DFT results

crystal	case	method	remark	nuclear quadrupole coupling constant for niobium-93 [MHz]
monoclinic zirconium dioxide	pair made of a Ge-for-Zr substitution and a Nb-for-Zr substitution (Ge_Zr–Nb_Zr), charge 0, spin 1/2, about C1 symmetry, nucleus: Nb with 7 O at 1.94 to 2.30 Å, part of the defect, 3.88 Å from the atom with the most spin	DD-PBE0 on HSE06 geometries	not checked against measurements; this charge is never the stable one	-75.2